{"formula": "CuNiSe2", "sg": "P3m1", "case": "neutral Ni vacancy (next to 3 Ni and 3 Se), 36-atom cell, from the pure elements", "xc": "DFT (LDA)", "remark": "doubtful: it includes the strain energy of another functional's geometry", "formation enthalpy [eV]": 0.47}
{"formula": "Ti₂SnN₃Br", "sg": "#123", "case": "neutral vacant nitrogen site (6-fold site), 28-site supercell, all Δμ = 0 relative to the elemental phases", "xc": "DFT-PBE", "remark": "doubtful: it includes the strain energy of another functional's geometry", "formation enthalpy [eV]": 0.50}
{"formula": "ordered W₀.₅Mo₀.₅N", "sg": "#156", "case": "neutral vacant tungsten site (site 1 of 2), 32-site supercell, all Δμ = 0 relative to the elemental phases", "xc": "PW91", "remark": "doubtful: it includes the strain energy of another functional's geometry", "formation enthalpy [eV]": -0.26}
{"formula": "CoNiSi4", "sg": "Pmmn", "case": "neutral Ni vacancy, 24-atom cell, from the pure elements", "xc": "DFT-PBE", "formation enthalpy [eV]": 2.40}
{"formula": "Zn₂InAl₃O₈", "sg": "#8", "case": "neutral vacant oxygen site (site 2 of 8), 28-site supercell, all Δμ = 0 relative to the elemental phases", "xc": "DFT (LDA)", "remark": "doubtful: it includes the strain energy of another functional's geometry", "formation enthalpy [eV]": 5.37}
{"formula": "α-trisilicon tetranitride", "sg": "#159", "case": "neutral vacant nitrogen site (site 1 of 4), 28-atom host supercell, N-rich regime", "xc": "PBE+D3(BJ)", "remark": "doubtful: it includes the strain energy of another functional's geometry", "formation enthalpy [eV]": 5.68}
{"formula": "ordered GaSe₀.₅S₀.₅", "case": "neutral vacant gallium site (next to 1 Ga and 3 S) in a sheet, 36-site supercell, all Δμ = 0 relative to the elemental phases", "xc": "DFT (LDA)", "remark": "doubtful: it includes the strain energy of another functional's geometry", "formation enthalpy [eV]": 2.37}
{"formula": "Hf₄WC₅", "sg": "#166", "case": "neutral vacant carbon site (site 2 of 3), 30-site supercell, all Δμ = 0 relative to the elemental phases", "xc": "DFT-r2SCAN", "remark": "doubtful: it includes the strain energy of another functional's geometry", "formation enthalpy [eV]": 1.73}
{"formula": "Sc₂GaN₃", "sg": "#71", "case": "neutral vacant nitrogen site (site 2 of 2), 30-site supercell, all Δμ = 0 relative to the elemental phases", "xc": "DFT-PBEsol", "remark": "doubtful: it includes the strain energy of another functional's geometry", "formation enthalpy [eV]": 3.11}
{"formula": "GeBiSbSe4", "sg": "R3m", "case": "neutral Se vacancy (next to 3 Ge and 3 Sb), 28-atom cell, from the pure elements", "xc": "PET-MAD-S 1.6 (machine-learned potential)", "remark": "doubtful: it includes the strain energy of another functional's geometry", "formation enthalpy [eV]": 1.70}
{"formula": "TaMoS3Se", "sg": "P3m1", "case": "neutral Ta vacancy, 24-atom cell, from the pure elements", "xc": "PET-MAD-S 1.6 (machine-learned potential)", "remark": "doubtful: it includes the strain energy of another functional's geometry", "formation enthalpy [eV]": 5.51}
{"formula": "Mg₃Cd₅Se₂Te₆", "sg": "#160", "case": "neutral vacant selenium site (next to 4 Cd), 48-site supercell, all Δμ = 0 relative to the elemental phases", "xc": "DFT-PBE", "remark": "doubtful: it includes the strain energy of another functional's geometry", "formation enthalpy [eV]": 2.21}
{"formula": "WMo3Te8", "sg": "P-6m2", "case": "neutral Te vacancy (site 4 of 4), 36-atom cell, from the pure elements", "xc": "DFT-PBE", "remark": "doubtful: it includes the strain energy of another functional's geometry", "formation enthalpy [eV]": 1.98}
{"formula": "β-digallium triselenide", "case": "neutral vacant selenium site (site 1 of 3), 30-atom host supercell, Se-rich regime", "xc": "DFT-r2SCAN", "formation enthalpy [eV]": 2.74}
{"formula": "ordered Hf₀.₇₅Zr₀.₂₅O₂", "sg": "#121", "case": "neutral vacant hafnium site (site 2 of 2), 24-site supercell, all Δμ = 0 relative to the elemental phases", "xc": "r2SCAN+rVV10", "remark": "doubtful: it includes the strain energy of another functional's geometry", "formation enthalpy [eV]": 18.98}
{"formula": "cobalt sulfoantimonide", "sg": "#198", "case": "neutral interstitial sulfur, 24-site supercell, all Δμ = 0 relative to the elemental phases", "xc": "SevenNet-0 (machine-learned potential)", "formation enthalpy [eV]": 1.12}
{"formula": "ordered Ge₀.₅Si₂.₅N₄", "sg": "#6", "case": "neutral lithium in an interstitial position, 28-site supercell, all Δμ = 0 relative to the elemental phases", "xc": "DFT-r2SCAN", "formation enthalpy [eV]": 2.26}
{"formula": "NbSSe", "sg": "#6", "case": "neutral selenium-on-sulfur antisite defect (site 2 of 2), 36-site supercell, all Δμ = 0 relative to the elemental phases", "xc": "r2SCAN+D3(BJ)", "formation enthalpy [eV]": 0.46}
{"formula": "Ag₂CuAl₉", "sg": "#123", "case": "neutral boron in an interstitial position, 24-site supercell, all Δμ = 0 relative to the elemental phases", "xc": "DFT-PBEsol", "formation enthalpy [eV]": 0.71}
{"formula": "ordered InP₀.₁₂₅As₀.₈₇₅", "sg": "#146", "case": "neutral arsenic-on-indium antisite defect (site 1 of 4), 32-site supercell, all Δμ = 0 relative to the elemental phases", "xc": "SevenNet-l3i5 (machine-learned potential)", "formation enthalpy [eV]": 0.61}
{"formula": "CuPt-ordered GaP₀.₅As₀.₅", "case": "neutral vacant phosphorus site, 28-site supercell, all Δμ = 0 relative to the elemental phases", "xc": "SCAN", "remark": "doubtful: it includes the strain energy of another functional's geometry", "formation enthalpy [eV]": 3.81}
{"formula": "GaAlNP", "sg": "#156", "case": "neutral vacant phosphorus site, 36-site supercell, all Δμ = 0 relative to the elemental phases", "xc": "DFT-PBE", "remark": "doubtful: it includes the strain energy of another functional's geometry", "formation enthalpy [eV]": 1.43}
{"formula": "BaHg₂Si₂Se₇", "sg": "#7", "case": "neutral selenium-on-silicon antisite defect (site 2 of 2), 24-site supercell, all Δμ = 0 relative to the elemental phases", "xc": "PBE+D3", "remark": "doubtful: it includes the strain energy of another functional's geometry", "formation enthalpy [eV]": 1.93}
{"formula": "Ca₂ZnN₂", "sg": "#139", "case": "neutral zinc-on-calcium antisite defect, 25-site supercell, all Δμ = 0 relative to the elemental phases", "xc": "revPBE", "remark": "doubtful: it includes the strain energy of another functional's geometry", "formation enthalpy [eV]": 2.53}
{"formula": "Sn₄Ge₅Si₅", "sg": "#1", "case": "neutral lithium in an interstitial position, 28-site supercell, all Δμ = 0 relative to the elemental phases", "xc": "DFT-PBEsol", "formation enthalpy [eV]": 0.04}
{"formula": "Sr₂HfZrO₆", "sg": "#53", "case": "neutral hafnium-on-zirconium antisite defect, 40-site supercell, all Δμ = 0 relative to the elemental phases", "xc": "SevenNet-0 (machine-learned potential)", "formation enthalpy [eV]": -0.80}
{"formula": "smithsonite (ZnCO3)", "sg": "R-3c", "case": "neutral O interstitial, 40-atom cell, from the pure elements", "xc": "DFT-r2SCAN", "formation enthalpy [eV]": 3.15}
{"formula": "NbVN₂", "sg": "#174", "case": "neutral niobium-on-vanadium antisite defect (site 2 of 3), 36-site supercell, all Δμ = 0 relative to the elemental phases", "xc": "SevenNet-0 (machine-learned potential)", "formation enthalpy [eV]": 0.09}
{"formula": "ordered Ge₀.₅Si₀.₅O₂", "sg": "#31", "case": "neutral silicon-on-germanium antisite defect, 48-site supercell, all Δμ = 0 relative to the elemental phases", "xc": "DFT-r2SCAN", "remark": "doubtful: it includes the strain energy of another functional's geometry", "formation enthalpy [eV]": -3.18}
{"formula": "Ba₃ZrRu₂O₉", "sg": "#194", "case": "neutral vacant oxygen site (next to 2 Ru), 30-site supercell, all Δμ = 0 relative to the elemental phases", "xc": "PW91", "remark": "doubtful: it includes the strain energy of another functional's geometry", "formation enthalpy [eV]": 3.48}
{"formula": "yttrium monoaluminate", "sg": "#155", "case": "neutral vacant yttrium site, 40-site supercell, all Δμ = 0 relative to the elemental phases", "xc": "DFT-PBE", "formation enthalpy [eV]": 10.48}
{"formula": "ordered W₀.₅Mo₀.₅O₃", "sg": "#103", "case": "neutral vacant tungsten site, 32-site supercell, all Δμ = 0 relative to the elemental phases", "xc": "DFT-PBEsol", "formation enthalpy [eV]": 18.68}